{"formula": "cubic Ra2CaSeO6", "sg": "No. 225", "xc": "HSE06 hybrid DFT", "calculated least direct gap [eV]": 3.90, "calculated band gap with spin-orbit coupling [eV]": 3.89, "calculated least direct gap with spin-orbit coupling [eV]": 3.89}
{"formula": "dittmarite-type NH4NiPO4·H2O", "xc": "HSE06 hybrid DFT", "calculated least direct gap [eV]": 5.66}
{"formula": "KAl9O14", "sg": "P21/c", "xc": "HSE06 hybrid DFT", "calculated least direct gap [eV]": 6.06, "calculated band gap with spin-orbit coupling [eV]": 6.05}
{"formula": "cubic Sr4As2Te", "sg": "No. 227", "xc": "HSE06 hybrid DFT", "calculated least direct gap [eV]": 1.87, "calculated band gap with spin-orbit coupling [eV]": 1.82, "calculated least direct gap with spin-orbit coupling [eV]": 1.82}